Calculated properties

r2SCAN+rVV10 run on SnPtS3Te (space group P3m1), substitutional Br on the S site (Br_S) (site 2 of 3), 1/12 substitution finished: density of states N(E) averaged over approximately EF ± 0.4 eV = 0.409 states/eV per atom
HSE12s run on MgLaPt (space group P31m), neutral Mg vacancy, 27-atom cell finished: density of states N(E) averaged over approximately EF ± 0.4 eV = 0.620 states/eV per atom